DFT results

C7H5MnNO5 in P2_1/c, No. 14 was studied in r²SCAN+rVV10 shifted to the HSE06 gap, where its E_onset (direct absorption, α = 1/μm) equals 3.31 eV, its calculated excess of the optical onset over the energy gap equals 0.00 eV, its E_onset (direct absorption, α = 10/μm) equals 5.00 eV, its absorption coefficient at 589 nm from direct transitions equals 0.00 per μm and its ideal solar conversion efficiency of a 0.5 micron thick PV cell without phonon-assisted absorption equals 2.2 %.
Within r²SCAN+rVV10 shifted to the HSE06 gap, C2H14F4O5SZr in P-1 is found to have an E_onset (direct absorption, α = 1/μm) of 6.38 eV, a calculated excess of the optical onset over the energy gap of 0.05 eV, an E_onset (direct absorption, α = 10/μm) of 6.43 eV, an absorption coefficient at 589 nm from direct transitions of 0.00 per μm and an ideal solar conversion efficiency of a 0.5 micron thick PV cell without phonon-assisted absorption of 0.0 %.